compound; symmetry; case; method; result; measured
Ni; Fm-3m; C substituting for Ni, 1 in 27; PBE; "cell length a 3.527 Å; mean dopant–neighbour distance over the 12 closest atoms 2.553 Å; relative change in volume per atom 0.694 %"; -
ordered W₀.₅Mo₀.₅O₂; No. 65; -; PBEsol; "cell length a 6.964 Å; unit cell dimension b 6.990 Å; unit-cell parameter c 2.685 Å; crystal density 8.734 g/cm^3; nearest-neighbor distance averaged over all atoms 1.963 Å; shortest nearest-neighbor distance 1.950 Å"; -
LuSi₂NbO₈; No. 119; -; PBEsol; "cell length a 6.592 Å; unit-cell parameter c 5.926 Å"; -
TaWC2; Pmm2; -; r2SCAN; "cell length a 2.857 Å; unit cell dimension b 2.979 Å; unit-cell parameter c 5.160 Å"; -
Cu₂O (cuprous oxide); No. 134; N atom occupying an O lattice site (NO), doped at 1 in 8, biaxially strained by +0.8% in the (001) plane; PBEsol; "cell length a 4.283 Å; unit-cell parameter c 4.124 Å; mean dopant–neighbour distance over the 4 closest atoms 1.794 Å; relative change in volume per atom -0.431 %"; -
Ta₂Si (ditantalum silicide); No. 140; -; PBE; "cell length a 6.193 Å; unit-cell parameter c 5.083 Å"; a = 6.142, c = 5.029 Å (C16)
PbSnGe₂; No. 160; -; PBE; "cell length a 4.466 Å; unit-cell parameter c 21.88 Å; crystal density 6.210 g/cm^3; nearest-neighbor distance averaged over all atoms 2.713 Å; shortest nearest-neighbor distance 2.691 Å"; -
Tl3Ga3Se5Te; Cm; -; r2SCAN+D3(BJ); "cell length a 20.29 Å; unit cell dimension b 3.967 Å; unit-cell parameter c 9.552 Å; crystal density 6.493 g/cm^3; nearest-neighbor distance averaged over all atoms 2.508 Å; lattice angle β of the conventional cell 116.5 degrees"; -
antiperovskite PbCa₃O; No. 221; Mn atom occupying a Pb lattice site (MnPb), 1 out of 8; r2SCAN; "cell length a 4.852 Å; mean dopant–neighbour distance over the 12 closest atoms 3.444 Å; relative change in volume per atom 0.364 %"; -
Si₃CGe₂; No. 156; -; PBEsol; "cell length a 3.644 Å; unit-cell parameter c 9.115 Å"; -
ordered GaP₀.₂As₀.₈; No. 160; -; PBEsol; "cell length a 3.971 Å; unit-cell parameter c 48.62 Å; crystal density 5.095 g/cm^3; nearest-neighbor distance averaged over all atoms 2.419 Å; shortest nearest-neighbor distance 2.358 Å"; -
modified-fluorite ruthenium dioxide; -; Cl atom occupying an O lattice site (ClO), 1 out of 16; PBEsol; "cell length a 4.883 Å; mean dopant–neighbour distance over the 3 closest atoms 2.151 Å; relative change in volume per atom 4.092 %"; -
Cu2CdTiS4; I-42m; -; PBEsol; "cell length a 5.437 Å; unit-cell parameter c 10.55 Å; crystal density 4.424 g/cm^3; nearest-neighbor distance averaged over all atoms 2.306 Å; shortest nearest-neighbor distance 2.275 Å"; -
Hg₃Cd₃S₃Te₂Se; No. 157; Au atom occupying a Hg lattice site (AuHg), 1 out of 9; PBE; "cell length a 7.557 Å; unit-cell parameter c 7.253 Å; mean dopant–neighbour distance over the 4 closest atoms 2.633 Å; relative change in volume per atom -1.042 %"; -
C40 tantalum digermanide; -; -; PBEsol; "cell length a 4.944 Å; unit-cell parameter c 6.738 Å; crystal density 11.39 g/cm^3; nearest-neighbor distance averaged over all atoms 2.655 Å; shortest nearest-neighbor distance 2.649 Å"; a = 4.943 Å (CrSi2 type), density = 11.392 g/cm³ (CrSi2 type, X-ray density)
Al₆Cu₅Ir; No. 47; -; PBEsol; "cell length a 2.962 Å; unit cell dimension b 6.016 Å; unit-cell parameter c 8.730 Å"; -
SnCu₂Au; No. 38; -; PBE; "cell length a 4.352 Å; unit cell dimension b 5.948 Å; unit-cell parameter c 10.24 Å"; -
ordered InTe₀.₅Se₀.₅; No. 12; -; r2SCAN+D3(BJ); "cell length a 17.89 Å; unit cell dimension b 4.258 Å; unit-cell parameter c 12.77 Å; crystal density 6.059 g/cm^3; nearest-neighbor distance averaged over all atoms 2.752 Å; lattice angle β of the conventional cell 100.4 degrees"; -
W₂Ta₂CN₃; No. 156; Se atom occupying a N lattice site (SeN) (next to 6 W), 1 out of 12; PBEsol; "cell length a 2.946 Å; unit-cell parameter c 11.55 Å; mean dopant–neighbour distance over the 6 closest atoms 2.378 Å; relative change in volume per atom 3.977 %"; -
2H-copper gallium oxide; -; -; PBE; "cell length a 3.014 Å; unit-cell parameter c 11.55 Å; crystal density 6.039 g/cm^3; nearest-neighbor distance averaged over all atoms 1.906 Å; shortest nearest-neighbor distance 1.869 Å"; CuGaO2 (R-3m): density = 6.034 g/cm³ (X-ray)
TiNbPb₂O₆; No. 25; -; PBEsol; "cell length a 3.985 Å; unit cell dimension b 7.975 Å; unit-cell parameter c 3.985 Å; crystal density 8.537 g/cm^3; nearest-neighbor distance averaged over all atoms 2.101 Å; average distance d_avg from Nb to the 6 nearest atoms 2.000 Å"; -
TiZrBa₂O₆; No. 225; Rb atom occupying a Ba lattice site (RbBa), 1 out of 8; PBE; "cell length a 8.263 Å; mean dopant–neighbour distance over the 12 closest atoms 2.968 Å; relative change in volume per atom 0.087 %"; -
Al₃P₂As; No. 156; -; PBE; "cell length a 3.947 Å; unit-cell parameter c 9.661 Å"; -
VNbO₅; No. 9; N atom occupying an O lattice site (N_{O}) (site 5 of 5), dopant: N, 5%; PBE; "cell length a 12.44 Å; unit cell dimension b 4.861 Å; unit-cell parameter c 5.633 Å; mean dopant–neighbour distance over the 2 closest atoms 1.971 Å; relative change in volume per atom 1.245 %"; -
InAlN2; R3m; S substituting for N (next to 1 Al and 3 In), 1 in 14; PBEsol; "cell length a 3.336 Å; unit-cell parameter c 16.76 Å; mean dopant–neighbour distance over the 4 closest atoms 2.374 Å; relative change in volume per atom 4.431 %"; -
InAl₃PAs₃; No. 38; -; PBEsol; "cell length a 4.055 Å; unit cell dimension b 8.086 Å; unit-cell parameter c 11.44 Å"; -
MnS (manganese sulfide); No. 36; -; PBE; "cell length a 3.902 Å; unit cell dimension b 6.628 Å; unit-cell parameter c 6.400 Å"; -
ordered Ge₁.₅Si₁.₅N₄; No. 9; S atom occupying a N lattice site (SN) (site 1 of 8), 1 out of 16; PBE; "cell length a 8.211 Å; unit cell dimension b 14.17 Å; unit-cell parameter c 5.909 Å; mean dopant–neighbour distance over the 3 closest atoms 2.222 Å; relative change in volume per atom 4.861 %"; -
Ta3Si3C5; Cm; -; PBEsol; "cell length a 4.538 Å; unit cell dimension b 10.02 Å; unit-cell parameter c 5.508 Å; crystal density 9.878 g/cm^3; nearest-neighbor distance averaged over all atoms 1.932 Å; lattice angle β of the conventional cell 112.7 degrees"; -
NiCoHfSi₂; No. 12; Al atom occupying a Co lattice site (AlCo), 1 out of 6; PBEsol; "cell length a 10.44 Å; unit cell dimension b 3.686 Å; unit-cell parameter c 7.376 Å; mean dopant–neighbour distance over the 4 closest atoms 2.386 Å; relative change in volume per atom 1.342 %"; -
AgSb₂AlTe₅; No. 156; Sn atom occupying an Al lattice site (SnAl), 1 out of 4; r2SCAN+rVV10; "cell length a 4.229 Å; unit-cell parameter c 17.03 Å; mean dopant–neighbour distance over the 6 closest atoms 3.045 Å; relative change in volume per atom 1.513 %"; -
GeSi₂; No. 119; -; PBE; "cell length a 3.939 Å; unit-cell parameter c 16.66 Å; crystal density 3.309 g/cm^3; nearest-neighbor distance averaged over all atoms 2.402 Å; closest contact distance among atoms other than hydrogen 2.384 Å"; -